{"compound": "Ta₇W", "space_group": "R3̄m", "method": "EAM (force field)", "min. optical phonon freq. at Γ (imag. as negative) [cm-1]": 82.65}
{"compound": "Li2HfF6", "space_group": "P-31m", "system": "at 9 GPa", "method": "r2SCAN", "remark": "without LO-TO splitting", "highest-frequency Γ mode without LO–TO splitting [cm-1]": 635}
{"compound": "CdHg₄Te₅", "space_group": "I4̄", "method": "HSE06", "ΔHf [eV atom⁻¹]": -0.34}
{"compound": "TaNbVN₃", "space_group": "P3m1", "method": "WC", "density of states N(E) averaged over approximately EF ± 0.2 eV [states/eV per atom]": 0.131}